Calculated properties

reaction MoH2Cp2* → MoH2(Cp)* + (Cp)* on Mo(110) precovered with 1.7 (Cp) per nm², cell cross-section 1.75 nm^2 by rev-vdW-DF2 (remark: this method missed its lab check on clean surfaces' barriers; an adsorbate's ring lies on the surface, and has nearly left its metal) → transition-state energy relative to the adsorbed reactant 0.30 eV
reaction Rh(C2H4)2(acac)* → Rh(C2H4)2* + acac* on Rh(211) precovered with 7.3 CO per nm², 1.78 nm² cell, acac: acetylacetonate by RPBE//rev-vdW-DF2 (remark: the barrier may be far too high, as the path may not begin at the reactant's lowest pose; a lower path may have been missed; the reactant is unbound in this method, so this means little) → transition-state energy relative to the adsorbed reactant 1.92 eV
the reaction PtCl2(CO)2* → PtCl2(CO)* + CO* on Si-terminated PtSi(011) (axes b < a < c) precovered with 3.8 N(CH3)2 per nm², 1.58 nm² cell by r²SCAN+rVV10//rev-vdW-DF2 (remark: the same calculation in rev-vdW-DF2 missed its lab check on clean surfaces' barriers; an adsorbed state may be short-lived; it may split as it lands; DFT didn't follow the whole path) → transition-state energy relative to the adsorbed reactant 0.47 eV
the reaction HCOOH* → COOH* + H* on Ir(211) precovered with 9.1 CO per nm², 1.09 nm² cell by RPBE//rev-vdW-DF2 (remark: the reactant is unbound in this method, so this means little) → transition-state energy relative to the adsorbed reactant 0.93 eV
elementary step HCOOH* → HCOO* + H* on F-covered Ru(0001) with 11.8 preadsorbed F atoms per nm², cell cross-section 1.02 nm^2 by optB88-vdW//rev-vdW-DF2 (remark: the same calculation in rev-vdW-DF2 missed its lab check on clean surfaces' barriers) → transition-state energy relative to the adsorbed reactant 1.82 eV, reverse activation barrier from the separately adsorbed products 0.72 eV, transition-state energy referenced to the vapor-phase reactant 0.40 eV, ΔΔE_TS (covered − clean, each vs. gas phase) 0.94 eV
splitting of Al(CH<sub>3</sub>)<sub>2</sub>ClF* into Al(CH<sub>3</sub>)ClF* + CH<sub>3</sub>* on the mixed aluminum/ruthenium-terminated RuAl(110) surface by optB88-vdW//rev-vdW-DF2 (remark: the same calculation in rev-vdW-DF2 missed its lab check; an adsorbate has partly split; the barrier may be too low, as DFT didn't follow the whole path) → transition-state energy relative to the adsorbed reactant 0.18 eV
the reaction CHCCC* → CCCC* + H* on Sc/Si-terminated ScSi(010) (axes c < a < b) by optB88-vdW//rev-vdW-DF2 (remark: the same calculation in rev-vdW-DF2 missed its lab check) → transition-state energy relative to the adsorbed reactant 1.27 eV
the reaction cyclo[C(CH2CH3)CH2CH2CH2CH]* → cyclo[C(CH2CH3)CH2CH2CHCH]* + H* on Al-terminated Ni2Al3(10-11) by rev-vdW-DF2 (remark: this method missed its lab check) → transition-state energy relative to the adsorbed reactant 0.97 eV, transition-state energy referenced to the vapor-phase reactant -0.60 eV
the reaction Sc(Me-amd)3* → Sc(Me-amd)2* + Me-amd* on Al/Sc-terminated Al3Sc(111) precovered with 2.5 CH3CH(CH2)CH3 per nm², 2.03 nm² cell, Me-amd: N,N'-dimethylacetamidinate by rev-vdW-DF2 (remark: this method missed its lab check on clean surfaces' barriers) → transition-state energy relative to the adsorbed reactant 1.10 eV, transition-state energy referenced to the vapor-phase reactant -0.77 eV, ΔΔE_TS (covered − clean, each vs. gas phase) 1.67 eV
reaction C2H2* → 2 CH* on Al-terminated θ-CuAl2(001) precovered with 5.5 N per nm², cell cross-section 1.46 nm^2 by rev-vdW-DF2 (remark: this method missed its lab check on clean surfaces' barriers; the surface itself rearranges; the layer rearranges into a higher form than its reference, and a lower one may exist; an adsorbed state may be short-lived; the barrier may be too high, as the path starts above the reactants' lowest state) → transition-state energy relative to the adsorbed reactant 1.05 eV
the reaction SiHN(CH3)2* → SiN(CH3)2* + H* on Co/Si-terminated CoSi2(110) by RPBE//rev-vdW-DF2 → transition-state energy relative to the adsorbed reactant 0.08 eV
reaction Al(Me-amd)I* → AlI* + Me-amd* on Al-terminated NiAl(100), Me-amd: N,N'-dimethylacetamidinate by rev-vdW-DF2 (remark: this method missed its lab check) → transition-state energy relative to the adsorbed reactant 0.63 eV
the reaction cyclo[CCHCHCHCH]* → CHCHCHCHC* on Si-terminated hexagonal MoSi2(10-11) by optB88-vdW//rev-vdW-DF2 (remark: the same calculation in rev-vdW-DF2 missed its lab check) → transition-state energy relative to the adsorbed reactant 1.22 eV